When the etch step HF(g) → F (on 1 Ga) + H (on 1 O) (HF splitting its H-F bond, starting over Ga and O) on hydroxyl-covered β-phase Ga$_{2}$O$_{3}$(010), terminal OH 5.8 nm⁻², bridging OH 5.8 nm⁻² (1.37 nm² slab model) is calculated with HSE06-D3(BJ)//r2SCAN+rVV10, the theoretical E$_{gap}$ (thin slab, incl. surface states, before reaction) is 4.62 eV, the highest occupied level of the slab relative to the vacuum level before reaction is -7.80 eV, the energy of the lowest unoccupied state of the initial slab, referenced to vacuum is -3.17 eV, the theoretical E$_{g}$ of the thin slab at the TS, surface states included is 4.64 eV and the theoretical bandgap of the thin slab with surface states in the adsorbed-product configuration is 4.66 eV.
When the etch step (*N)(*O)2SiF + HF(g) → (*O)2SiF2 + *NH (HF breaking the Si-N back bond) on a-Si$_{2}$N$_{2}$O slab carrying 1.7 NH$_{2}$, 3.4 OH and 3.4 NH per nm² of surface (bond cleavage at the Si initially bound to F (1.59 Å), O (1.62 Å), O (1.62 Å) and N (1.70 Å), the broken bond being 1.70 Å long, 1.18 nm² cell) is calculated with HSE06-D3(BJ)//r2SCAN+rVV10 (remark: its edge-sharing tetrahedra may be unusually reactive; one patch of a glass that a learned potential made; one site of one small amorphous model; the surface is metastable, as it has a lower form), the theoretical bandgap of the thin slab with surface states in the adsorbed-product configuration is 5.28 eV.
When the etch step (*Ge)(*GeF)GeF2 + HF(g) → (*Ge)GeF3 + *GeHF (HF breaking the Ge-Ge chain bond; once the site has reacted with 1 F2) on F-Ge(110) surface with each top Ge atom singly terminated (1.36 nm² slab model) is calculated with HSE06-D3(BJ)//r2SCAN+rVV10 (remark: its k-points omit Γ, so the gap may be too wide), the theoretical E$_{gap}$ (thin slab, incl. surface states, before reaction) is 2.37 eV, the highest occupied level of the slab relative to the vacuum level before reaction is -7.92 eV, the energy of the lowest unoccupied state of the initial slab, referenced to vacuum is -5.55 eV, the theoretical E$_{g}$ of the thin slab at the TS, surface states included is 1.55 eV and the theoretical bandgap of the thin slab with surface states in the adsorbed-product configuration is 2.37 eV.
We ran HSE06-D3(BJ)//r2SCAN+rVV10 on the reaction Ga-O-H* + InMe3 → Ga-O-InMe2* + CH4 (next cycle's ligand exchange; following O-H* + GaMe3 → O-GaMe2* + CH4 and then O-GaMe2* + H2O → O-GaMe(OH)* + CH4 and then O-GaMe(OH)* + H2O → O-Ga(OH)2* + CH4; the grafted Ga is bonded to one O and one OH of the surface) on hydroxylated α-cristobalite SiO$_{2}$(101) (single silanols, 4.9 OH/nm²) (lateral cell size 1.63 nm²) (remark: the reference surface relaxed to a lower form; the starting fragment isn't quite the equation's) and found that its theoretical energy gap of the unreacted thin slab including surface states is 7.13 eV, its highest occupied level of the slab relative to the vacuum level before the reaction is -8.66 eV, its E$_{LUMO}$ of the slab vs. vacuum (before the step) is -1.54 eV, its theoretical thin-slab E$_{g}$ at the TS including surface states is 5.67 eV, its theoretical thin-slab band gap including surface states after the reaction and removal of any gaseous product is 5.84 eV and its position of the slab's highest filled level on the vacuum scale following the reaction and release of any volatile product is -7.13 eV.
We ran r2SCAN+rVV10 on the reaction SbH* → Sb* + H* (decomposition of an adsorbed fragment; the group's H moves to a surface Ge atom that is two bonds from its site) bridging the two atoms of one dimer (Ge and Ge) on 2×1-reconstructed Si(001) surface with its top layer of Ge, otherwise clean (lateral cell size 2.36 nm²) (remark: its k-points omit Γ, so the gap may be too wide) and found that its theoretical energy gap of the unreacted thin slab including surface states is 0.70 eV and its theoretical thin-slab E$_{g}$ at the TS including surface states is 0.34 eV.
We ran HSE06-D3(BJ)//r2SCAN+rVV10 on the etch step (*Si)2(*SiF)SiF → the surface without it + SiF2(g) (SiF2 leaving, with its neighbour's F; doped with As; As in place of a subsurface Si, two bonds from the site) on fluorine-passivated Si(100)-2×1 surface with one fluorine atom on each dimer atom (1.18 nm² slab model) (remark: a state is metallic, and so sensitive to the k-mesh; its electronic state is in doubt; its k-points omit Γ, so the gap may be too wide) and found that its theoretical E$_{gap}$ (thin slab, incl. surface states, before reaction) is 0.00 eV.
When the reaction O-H* + AlMeCl2 → O-AlCl2* + CH4 (first ligand exchange) on hydroxylated α-phase Al$_{2}$O$_{3}$(0001) at 15.3 bridging OH per nm² (lateral cell size 1.37 nm²) is calculated with HSE06-D3(BJ)//r2SCAN+rVV10, the theoretical energy gap of the unreacted thin slab including surface states is 5.65 eV, the highest occupied level of the slab relative to the vacuum level before the reaction is -6.33 eV, the E$_{LUMO}$ of the slab vs. vacuum (before the step) is -0.68 eV, the theoretical thin-slab E$_{g}$ at the TS including surface states is 5.69 eV, the theoretical thin-slab band gap including surface states after the reaction and removal of any gaseous product is 5.91 eV and the position of the slab's highest filled level on the vacuum scale following the reaction and release of any volatile product is -7.53 eV.
We ran HSE06-D3(BJ)//r2SCAN+rVV10 on a neutral In atom on Si's site in hydrogen-terminated Si(001)-2×1 surface (lateral cell size 2.36 nm²) (remark: its electronic state is in doubt; its k-points omit Γ, so the gap may be too wide) and found that its theoretical thin-slab energy gap incl. surface states, In in 6th layer is 0.38 eV, its highest occupied level of the slab (with In in the sixth atomic layer, relative to vacuum) is -5.18 eV, its lowest unoccupied level of the slab (with In in the sixth atomic layer, relative to vacuum) is -4.80 eV, its theoretical gap of the thin slab with its surface states (with In in the ninth atomic layer) is 0.35 eV, its highest occupied level of the slab (with In in the ninth atomic layer, relative to vacuum) is -5.12 eV and its lowest unoccupied level of the slab (with In in the ninth atomic layer, relative to vacuum) is -4.77 eV.
When the reaction O-H* + O-Y(MeCp)2* → (O)2Y(MeCp)* + MeCpH (later ligand exchange; following O-H* + Y(MeCp)3 → O-Y(MeCp)2* + MeCpH; the grafted Y is bonded to one O and one OH of the surface) on hydroxylated bixbyite Y$_{2}$O$_{3}$(111), with 3.1 bridging OH per nm² (lateral cell size 1.94 nm²) is calculated with HSE06-D3(BJ)//r2SCAN+rVV10, the theoretical thin-slab E$_{g}$ at the TS including surface states is 3.88 eV, the theoretical thin-slab band gap including surface states after the reaction and removal of any gaseous product is 3.98 eV, the position of the slab's highest filled level on the vacuum scale following the reaction and release of any volatile product is -5.68 eV and the position of the reacted slab's lowest empty electronic state relative to E$_{vac}$ after release of any product gas is -1.70 eV.
When the reaction NH2* + H2O2 → OOH* + NH3 (surface group's replacement) on GaN(10$\bar{1}$0) with NH$_{2}$ and H coadsorbed on all surface Ga and N sites, respectively (one per site) (lateral cell size 0.99 nm²) is calculated with HSE06-D3(BJ)//r2SCAN+rVV10, the theoretical energy gap of the unreacted thin slab including surface states is 3.57 eV, the highest occupied level of the slab relative to the vacuum level before the reaction is -5.72 eV, the E$_{LUMO}$ of the slab vs. vacuum (before the step) is -2.15 eV, the theoretical thin-slab band gap including surface states after the reaction and removal of any gaseous product is 3.58 eV, the position of the slab's highest filled level on the vacuum scale following the reaction and release of any volatile product is -5.84 eV and the position of the reacted slab's lowest empty electronic state relative to E$_{vac}$ after release of any product gas is -2.27 eV.
When the reaction N-H* + N-ZnEt* → (N)2Zn* + C2H6 (later ligand exchange; following N-H* + ZnEt2 → N-ZnEt* + C2H6; the grafted Zn is bonded to one N and one NH2 of the surface) on NH$_{2}$/NH-terminated β-Si$_{3}$N$_{4}$(0001) (6.0 and 6.0 nm⁻², respectively) (lateral cell size 1.50 nm²) is calculated with HSE06-D3(BJ)//r2SCAN+rVV10, the theoretical energy gap of the unreacted thin slab including surface states is 4.22 eV, the highest occupied level of the slab relative to the vacuum level before the reaction is -5.04 eV, the E$_{LUMO}$ of the slab vs. vacuum (before the step) is -0.83 eV and the theoretical thin-slab E$_{g}$ at the TS including surface states is 3.90 eV.
When the reaction O-H* + O-Zr(NEt2)3* → (O)2Zr(NEt2)2* + HNEt2 (later ligand exchange; following O-H* + Zr(NEt2)4 → O-Zr(NEt2)3* + HNEt2; the grafted Zr is bonded to two O of the surface) on monoclinic ZrO$_{2}$($\bar{1}$11) bearing 4.5 bridging OH per nm² (hydroxylated) (lateral cell size 1.33 nm²) is calculated with HSE06-D3(BJ)//r2SCAN+rVV10, the theoretical energy gap of the unreacted thin slab including surface states is 3.96 eV, the highest occupied level of the slab relative to the vacuum level before the reaction is -5.31 eV, the E$_{LUMO}$ of the slab vs. vacuum (before the step) is -1.35 eV and the theoretical thin-slab E$_{g}$ at the TS including surface states is 4.00 eV.